First-principles data

GGA-PBEsol run on LaHfC [Pmmn] finished: lowest optical phonon frequency at Γ (imaginary shown as negative) = 87.95 1/cm, electron-phonon coupling constant λ = 0.466, electronic mean free path at room temperature = 3.498 nm
HSE run on MgHg₂SeTe₂ [P3m1], lattice fixed to that of CdHg₂SeTe₂ finished: calculated E_gap = 0.3 eV
MS-PBEl run on Ti₂VRh₉ [P-3m1] finished: mean atomic volume = 14 Å³ per atom
r²SCAN run on HfCrSi₂C₄ [P3m1], lattice fixed to that of HfTaSi₂C₄ finished: magnetic moment = 0.2 μB/atom
r2SCAN+rVV10 run on ScGaAl₂N₄ [Cmmm] finished: average electron effective mass = 0.55 m_0
HSE run on HgZn₃S₂Se₂ [Pm], uniaxially strained by +2% along [100] finished: mean atomic volume = 23 Å³ per atom
BEEF-vdW run on Ti₃N₄ (trititanium tetranitride) [R-3m], lattice fixed to that of Zr₃N₄ (remark: without LO-TO splitting) finished: top zone-centre optical mode = 529 1/cm
HSE run on TiVGe [P4/nmm] finished: density of states within about 0.4 eV of the Fermi energy = 0.392 states/eV per atom